Computed values

At the r²SCAN level, orthorhombic Na2Ni3S4 (#69) shows a net magnetic moment of 0.00 μB per atom.

At the r²SCAN+U level, LiCo3O5 (Cm) shows a net magnetic moment of 0.00 μB per atom.